Calculations on CsCl-type ruthenium monosilicide [Pm3̄m, No. 221] (under biaxial strain of -1% in the (001) plane) with RPBE (remark: doubtful: the k-mesh, or the interpolation on it, may be too coarse) yield a density of electronic states g(E) within roughly 0.2 eV on either side of the Fermi level of 0.136 states/eV per atom.
Calculations on PdNi₃Ge₂Si₂ [Pm, No. 6] (under biaxial strain of +1.5% in the (010) plane) with GGA-PBE yield a density of electronic states g(E) within roughly 0.2 eV on either side of the Fermi level of 0.320 states/eV per atom, a strain energy of 2.143 meV per atom and a ⟨σ∥⟩ (tension positive) of 1.172 GPa.
Calculations on ε-Ag₃Sn (under biaxial strain of -1.6% in the (001) plane) with GGA-PBEsol (remark: doubtful: the k-mesh, or the interpolation on it, may be too coarse) yield a density of electronic states g(E) within roughly 0.2 eV on either side of the Fermi level of 0.283 states/eV per atom.
With GGA-PBEsol, we obtain for Ti3Pt [Pm-3n] (+3% uniaxial strain along [111]) a density of electronic states g(E) within roughly 0.2 eV on either side of the Fermi level of 1.232 states/eV per atom.
With GGA-PBE, we obtain for Cr₂PAs [P6̄m2, No. 187] a density of electronic states g(E) within roughly 0.2 eV on either side of the Fermi level of 0.646 states/eV per atom, an average Fermi velocity of 3.307 10⁵ m/s, a spin polarization P close to the Fermi level of 25.20 % and a max. atomic spin moment ms of 2.262 Bohr magnetons.
With optB88-vdW, we obtain for IrRhCo2 [Cm] (+2% uniaxial strain along [010]) a density of electronic states g(E) within roughly 0.2 eV on either side of the Fermi level of 1.462 states/eV per atom, an average Fermi velocity of 3.083 10⁵ m/s, a spin polarization P close to the Fermi level of -8.14 % and a max. atomic spin moment ms of 1.124 Bohr magnetons.
Calculations on PtCd₂Zn [P4/mmm, No. 123] (uniaxial strain ∥ [001]: -1%) with GGA-PBE yield a density of electronic states g(E) within roughly 0.2 eV on either side of the Fermi level of 0.340 states/eV per atom and an average Fermi velocity of 9.760 10⁵ m/s.
With vdW-DF-cx, we obtain for ZrSnTe4 [P-3m1] (+0.5% biaxial strain in the (0001) plane) a density of electronic states g(E) within roughly 0.2 eV on either side of the Fermi level of 0.326 states/eV per atom.
With r2SCAN meta-GGA, we obtain for CuAu₂AgSn₄ [P2/m, No. 10] a density of electronic states g(E) within roughly 0.2 eV on either side of the Fermi level of 0.315 states/eV per atom.
With AM05, we obtain for IrCo [R-3m] (remark: not the ground state) a density of electronic states g(E) within roughly 0.2 eV on either side of the Fermi level of 1.380 states/eV per atom, an average Fermi velocity of 3.987 10⁵ m/s, a spin polarization P close to the Fermi level of -5.21 % and a max. atomic spin moment ms of 1.297 Bohr magnetons.
Calculations on CoCu [Pm3̄m, No. 221] with GGA-PBE yield a density of electronic states g(E) within roughly 0.2 eV on either side of the Fermi level of 0.939 states/eV per atom, an average Fermi velocity of 3.017 10⁵ m/s, a spin polarization P close to the Fermi level of -67.85 %, a max. atomic spin moment ms of 1.501 Bohr magnetons and an energy relative to the P6̄m2 phase of 124.7 meV per atom.
With r2SCAN meta-GGA, we obtain for Ta₅Al₂C₃ [R3̄m, No. 166] (under biaxial strain of -2% in the (0001) plane) a density of electronic states g(E) within roughly 0.2 eV on either side of the Fermi level of 0.140 states/eV per atom, a strain energy of 17.27 meV per atom and a ⟨σ∥⟩ (tension positive) of -10.43 GPa.
With vdW-DF-cx, we obtain for TiCo₂Mn [Fm3̄m, No. 225] a density of electronic states g(E) within roughly 0.2 eV on either side of the Fermi level of 0.489 states/eV per atom, an average Fermi velocity of 2.795 10⁵ m/s, a spin polarization P close to the Fermi level of 48.10 % and a max. atomic spin moment ms of 2.886 Bohr magnetons.
With GGA-PBE, we obtain for GaB4N3As2 [R3m] (on the lattice of GaB4N3P2) a density of electronic states g(E) within roughly 0.2 eV on either side of the Fermi level of 0.061 states/eV per atom.
With GGA-PBEsol, we obtain for Ru₃Ir [Pmm2, No. 25] (under biaxial strain of -0.75% in the (010) plane) a density of electronic states g(E) within roughly 0.2 eV on either side of the Fermi level of 0.783 states/eV per atom, an average Fermi velocity of 5.994 10⁵ m/s, a strain energy of 3.830 meV per atom and a ⟨σ∥⟩ (tension positive) of -6.059 GPa.
With WC, we obtain for PbGe₃ [P6₃mc, No. 186] a density of electronic states g(E) within roughly 0.2 eV on either side of the Fermi level of 0.200 states/eV per atom.
With DFT-LDA, we obtain for CoCuAl [F-43m] a density of electronic states g(E) within roughly 0.2 eV on either side of the Fermi level of 0.804 states/eV per atom, an average Fermi velocity of 3.128 10⁵ m/s and a max. atomic spin moment ms of 0.000 Bohr magnetons.
Calculations on hcp technetium with GGA-PBE yield a density of electronic states g(E) within roughly 0.2 eV on either side of the Fermi level of 1.027 states/eV per atom and an average Fermi velocity of 4.883 10⁵ m/s.
Calculations on TaMoC₂ [P4/mmm, No. 123] (+2% [110] uniaxial strain, lateral dimensions fixed) with r2SCAN+D3(BJ) yield a density of electronic states g(E) within roughly 0.2 eV on either side of the Fermi level of 0.452 states/eV per atom, a strain energy of 9.006 meV per atom and a longitudinal stress in uniaxial tension (+) or compression (−) of 13.23 GPa.
With GGA-PBEsol, we obtain for Fe3CoNi2 [Pmmm] (at 7.5 GPa) a density of electronic states g(E) within roughly 0.2 eV on either side of the Fermi level of 0.900 states/eV per atom, a spin polarization P close to the Fermi level of -47.13 % and a max. atomic spin moment ms of 2.566 Bohr magnetons.
Calculations on LaFeSi [P4/nmm] (at 10 GPa) with GGA-PBEsol yield a density of electronic states g(E) within roughly 0.2 eV on either side of the Fermi level of 0.817 states/eV per atom.
Calculations on BAlSb₂ [R3m, No. 160] (+1% (0001) biaxial strain, out-of-plane dimension fixed) with vdW-DF-C09 (remark: doubtful: the average over energy may be far from the value at the Fermi level itself, and can even change the other way) yield a density of electronic states g(E) within roughly 0.2 eV on either side of the Fermi level of 0.034 states/eV per atom.
With GGA-PBE, we obtain for In [Fm-3m] a density of electronic states g(E) within roughly 0.2 eV on either side of the Fermi level of 0.475 states/eV per atom and an average Fermi velocity of 13.90 10⁵ m/s.
With r2SCAN+rVV10, we obtain for Zr₂Nb₃C₂N₃ [R3m, No. 160] (pressure: 3 GPa) a density of electronic states g(E) within roughly 0.2 eV on either side of the Fermi level of 0.323 states/eV per atom.
With BLYP, we obtain for AuZn₂ [I4/mmm, No. 139] a density of electronic states g(E) within roughly 0.2 eV on either side of the Fermi level of 0.281 states/eV per atom and an average Fermi velocity of 12.66 10⁵ m/s.
With GGA-PBE, we obtain for RuCu₂Al [R3̄m, No. 166] a density of electronic states g(E) within roughly 0.2 eV on either side of the Fermi level of 0.612 states/eV per atom.
With GGA-PBEsol, we obtain for BaFe2HfO6 [R32] a density of electronic states g(E) within roughly 0.2 eV on either side of the Fermi level of 0.448 states/eV per atom, a spin polarization P close to the Fermi level of -60.71 % and a max. atomic spin moment ms of 2.654 Bohr magnetons.
With DFT-LDA, we obtain for InBSF4 [F-43m] (remark: doubtful) a density of electronic states g(E) within roughly 0.2 eV on either side of the Fermi level of 0.063 states/eV per atom.
Calculations on Ti2CrFe [P4/mmm] (on the lattice of V2CrFe) with TPSS yield a density of electronic states g(E) within roughly 0.2 eV on either side of the Fermi level of 0.842 states/eV per atom and an average Fermi velocity of 4.283 10⁵ m/s.
With GGA-PBEsol, we obtain for Y3TiO6 [P-62m] (+2% biaxial strain in the (0001) plane, other dimensions held) a density of electronic states g(E) within roughly 0.2 eV on either side of the Fermi level of 0.474 states/eV per atom, a spin polarization P close to the Fermi level of 71.18 %, a max. atomic spin moment ms of 0.506 Bohr magnetons, a strain energy of 8.542 meV per atom and a ⟨σ∥⟩ (tension positive) of 4.176 GPa.
Calculations on bcc titanium (pressure: 6 GPa) with GGA-PBE yield a density of electronic states g(E) within roughly 0.2 eV on either side of the Fermi level of 2.129 states/eV per atom and an average Fermi velocity of 3.136 10⁵ m/s.
With WC, we obtain for CsCl-type LaHg [Pm-3m] (+3% biaxial strain in the (001) plane, other dimensions held) a density of electronic states g(E) within roughly 0.2 eV on either side of the Fermi level of 1.532 states/eV per atom and an average Fermi velocity of 2.858 10⁵ m/s.